First-principles data

With transition-state theory on r2SCAN+rVV10, we obtain for the reaction [C6H6N]* + Hf(NMe2)4 → NMe2* + [C6H6N]Hf(NMe2)3 (Hf(NMe2)4 = tetrakis(dimethylamido)hafnium) at a full inhibitor layer of aniline (bound by aniline + OH* → C6H6N* + H2O; 4.6 per nm²) on OH-terminated monoclinic HfO2(-111) (2.3 terminal and 2.3 bridging OH nm⁻²) (A = 1.31 nm², P = 10 Pa) (remark: not checked against measurements; from a constrained structure, not a true saddle; the final products' energy is unknown; with estimated vibrations) a base-10 logarithm of the per-site net rate in s⁻¹ at 150 °C, assuming no competing reactions of -92.6, a base-10 logarithm of the per-site net rate in s⁻¹ at 250 °C, assuming no competing reactions of -76.6 and a base-10 logarithm of the per-site net rate in s⁻¹ at 350 °C, assuming no competing reactions of -65.7.

With r2SCAN+rVV10, we obtain for the reaction Ru(tmm)(CO)3 → C7H5O3Ru* + H* (by C-H scission, on the surface's metal atoms; Ru(tmm)(CO)3 = tricarbonyl(trimethylenemethane)ruthenium) at a full inhibitor layer of (dimethylamino)trimethylsilane (bound by SiMe3(NMe2) → SiC3H9* + C2H6N*; 1.1 per nm²) on Ru(0001), with a quarter layer of O in hcp hollows (2×2) (1.76 nm² cell) (remark: not checked against measurements; no path to this product was searched; the inhibitors move aside, over an unknown barrier) an energy change of reaction from isolated reactants to adsorbed products of -2.16 eV.

Calculations on the reaction [C6H6N]* + Ru(cymene)(chd) → [C6H6N]Ru(cymene)* + chd (Ru(cymene)(chd) = (1,3-cyclohexadiene)(p-cymene)ruthenium) at a full inhibitor layer of aniline (bound by aniline → C6H6N* + ½ H2; 4.5 per nm²), less one molecule per cell, on TiN(100) (clean surface) (surface cell area 1.78 nm²) with r2SCAN+rVV10 (remark: not checked against measurements; a spectator ligand has slipped on or left its metal; an unconfirmed saddle) yield an ETS relative to the separated reactants of 1.72 eV.

Calculations on the reaction Ru(tmm)(CO)3 → C7H5O3Ru* + H* (by C-H scission, on the surface's metal atoms; Ru(tmm)(CO)3 = tricarbonyl(trimethylenemethane)ruthenium) on 0.50 ML O/W(110) in the (2×1) phase (3-fold hollow sites) (surface cell area 1.13 nm²) with rev-vdW-DF2//r2SCAN+rVV10 (remark: r2SCAN+rVV10 missed its lab check on barriers; a structure isn't fully relaxed; the saddle may be that of another motion) yield an ETS relative to the separated reactants of 0.22 eV.

With transition-state theory on rev-vdW-DF2//r2SCAN+rVV10, we obtain for bis(ethylcyclopentadienyl)ruthenium adsorbed on a full inhibitor layer of aniline (bound by aniline → C6H6N* + ½ H2; 2.4 per nm²), less one molecule per cell, on clean tantalum (110) surface (A = 1.23 nm², P = 10 Pa) (remark: not checked against measurements; with estimated vibrations) a log10(equilibrium coverage) of the molecularly adsorbed species at 250 °C, as a fraction of sites and with reactions neglected of 0.0.

Calculations on the reaction O-H* + Hf(MeCp)2Me(OMe) → O-Hf(MeCp)2(OMe)* + CH4 (Hf(MeCp)2Me(OMe) = methoxo(methyl)bis(methylcyclopentadienyl)hafnium) on (101)-oriented α-cristobalite SiO2 with single ≡Si–OH groups at a surface concentration of 4.9 nm⁻² (surface cell area 1.63 nm²) with optB88-vdW//r2SCAN+rVV10 (remark: r2SCAN+rVV10 missed its lab check on barriers) yield a barrier height measured from the adsorbed state of 0.90 eV and an ETS relative to the separated reactants of -0.41 eV.

With transition-state theory on r2SCAN+rVV10, we obtain for the reaction N-H* + MoCp2H2 → N-MoH2(C5H5)* + CpH (MoCp2H2 = bis(cyclopentadienyl)dihydridomolybdenum) at a full inhibitor layer of acetic acid (bound by AcOH + NH2* → C2H3O2* + NH3; 4.3 per nm²), less one molecule per cell, on amorphous Si3N4 with 4.3×10¹⁴ cm⁻² NH2 and 4.3×10¹⁴ cm⁻² NH (A = 1.16 nm², P = 10 Pa) (remark: not checked against measurements; its edge-sharing tetrahedra may be unusually reactive; one patch of a glass that a learned potential made; the slab has a lower form; with estimated vibrations) a base-10 logarithm of the per-site net rate in s⁻¹ at 150 °C, assuming no competing reactions of -32.9, a base-10 logarithm of the per-site net rate in s⁻¹ at 250 °C, assuming no competing reactions of -27.0 and a base-10 logarithm of the per-site net rate in s⁻¹ at 350 °C, assuming no competing reactions of -22.9.

With transition-state theory on rev-vdW-DF2//r2SCAN+rVV10, we obtain for an inhibitor layer of pyridine (bound by pyridine → pyridine*) on disordered RuO2 layer on Ru(0001), with 3.8 OH per nm² (a model of ruthenium's native oxide) (in-plane cell area 1.57 nm², areal density of 0.6 molecules/nm²) (remark: r2SCAN+rVV10 missed its lab check on layers' densities and losses; its electronic state is in doubt; one patch of a glass that a learned potential made) a lg(k_des/s⁻¹), molecular desorption, T = 150 °C of 1.2, a lg(k_des/s⁻¹), molecular desorption, T = 250 °C of 4.3, a lg(k_des/s⁻¹), molecular desorption, T = 350 °C of 6.4 and a lg(k_des/s⁻¹), molecular desorption, T = 450 °C of 7.9.